Calculated properties

r²SCAN run on Ga4ZnAs4S (space group No. 160) finished: bulk modulus K = 73 GPa
r²SCAN run on BeAg2SiO4 (space group No. 82) finished: mass density = 5.92 g/cm3, decomposition energy ΔEd (compound minus competing phases) = 10 meV/atom, cohesive energy = 5.11 eV/atom
r2SCAN+rVV10 run on MgLi2Si4Se2S2 (space group No. 164) finished: modulus of rigidity (G) = 35 GPa, Young modulus = 88 GPa
r²SCAN run on monoclinic barium bismuth oxide (space group No. 12) finished: decomposition energy ΔEd (compound minus competing phases) = -21 meV/atom
r²SCAN run on Nb3N4 (space group I-43m) finished: V/N = 11.7 Å^3/atom
an independent-particle absorption spectrum (r2SCAN, shifted to HSE06's gap) run on Li8TaNb7O24 (space group R3) finished: calculated energy of the absorption threshold above the fundamental gap = 0.06 eV, birefringence Δn at 589 nm = 0.097, optical constant n at 589 nm = 2.20
Boltzmann equation in r2SCAN+rVV10, with W's mass set to 96 run on ordered W0.5Mo0.5S2 (space group No. 187), temperature: 300, mass of: W, mass: 96.0 finished: wave-like tunneling fraction of the lattice thermal conductivity at 300 K from the Boltzmann transport equation in r2SCAN with the mass of one element altered = 0.00 %, 4-phonon to total scattering rate ratio τ_4ph⁻¹/τ_tot⁻¹ for heat-carrying modes with one element's mass rescaled (phonon BTE, r2SCAN, 300 K) = 2.0 %, phonon MFP at 50% κL accumulation at 300 K from the r2SCAN BTE with the atomic mass of one element modified = 186.8 nm, κL along a at 300 K (BTE, r2SCAN, one element's mass modified) = 117.40 W/mK, r2SCAN lattice thermal conductivity κ_lat in the b direction at 300 K from the Boltzmann transport equation with one element's mass altered = 117.40 W/mK, r²SCAN Boltzmann transport lattice thermal conductivity κ_lat along c at 300 K with an artificial mass for one element = 3.42 W/mK
r2SCAN+rVV10 run on HgCdTe2 (space group P-4m2) finished: calculated band gap Eg = 0.30 eV
r2SCAN+rVV10 run on InCsI2 (space group No. 62) finished: modulus of rigidity (G) = 7 GPa, Young modulus = 17 GPa
r2SCAN's bands fitted to HSE06's (with spin-orbit coupling) run on CdSbP (space group No. 92), temperature: 600, bands: hse06, carriers: electrons, doping: 19 finished: HSE06+SOC band gap of the bands used = 1.11 eV
r2SCAN+rVV10 run on CaBi2O6 (space group P-31m) finished: V/N = 14.5 Å^3/atom
r²SCAN run on Zr2WN2 (space group I4/mmm) finished: modulus of rigidity (G) = 157 GPa, Young modulus = 395 GPa
Boltzmann equation in PET-MAD, on a structure that the potential relaxed and DFT didn't run on LaSbSiO6 (space group No. 188), temperature: 300 finished: MLIP-BTE ⟨κ_lat⟩ at 300 K = 11.26 W/mK, κL along the highest-κL direction (BTE, MLIP, 300 K) = 11.43 W/mK, phonon thermal conductivity κph in the direction where it is lowest, from the Boltzmann equation with an ML potential at 300 K = 10.90 W/mK, ratio of largest to smallest principal lattice thermal conductivity at 300 K from the phonon Boltzmann equation with a machine-learnt potential = 1.05, MLIP-BTE average κ_lat at 300 K with no isotope scattering = 11.29 W/mK, mode-averaged relative phonon linewidth ⟨Γ/ω⟩ (MLFF + BTE, 300 K) = 0.95 %
r2SCAN+rVV10 run on Ra2Ba4Er3Pa3O18 (space group C2/m) finished: mass density = 8.30 g/cm3, decomposition energy ΔEd (compound minus competing phases) = 3 meV/atom
PBEsol run on SnPt6Ti (space group No. 123) finished: modulus of rigidity (G) = 90 GPa, Young modulus = 240 GPa
r2SCAN+rVV10 run on BiThSb (space group No. 129) finished: V/N = 30.7 Å^3/atom
r2SCAN+U run on FeCsF6 (space group No. 65) finished: magnetization M = 0.00 μB/atom
r2SCAN+rVV10 run on Mo2BaK2O8 (space group No. 160), (01-12) slab finished: specific surface energy = 0.64 J/m²
Boltzmann equation in r2SCAN run on Ba3Lu2Mg2Zn3O11 (space group F-43m), temperature: 300 finished: r2SCAN BTE lattice thermal conductivity at 300 K, averaged over x, y and z = 2.03 W/mK, 300 K lattice thermal conductivity (LTC) in the lowest-κ direction from r2SCAN Boltzmann transport calculations = 2.03 W/mK, r2SCAN Boltzmann-transport lattice thermal conductivity anisotropy (highest/lowest direction) at 300 K = 1.00, mean relative phonon linewidth at 300 K (r2SCAN) = 3.4 %, fraction of the phonon thermal conductivity carried by interband tunneling at 300 K (r2SCAN BTE) = 23.95 %
r²SCAN run on anti-La2O3-type trimagnesium dinitride, (0001) slab finished: specific surface energy = 0.75 J/m²
r²SCAN run on CuTi2B3 (space group No. 63) finished: ΔEf = -0.87 eV/atom
linear response in PBEsol run on ordered YSe0.75S0.25 (space group No. 139) finished: electron-phonon coupling strength = 0.73
r2SCAN+rVV10 run on Bi2AlCs3 (space group No. 14), (100) slab finished: specific surface energy = 0.18 J/m²
r²SCAN run on InCsSb4 (space group No. 62), temperature: 300 finished: lattice thermal conductivity along the c axis at 300 K (BTE, r2SCAN) = 0.50 W/mK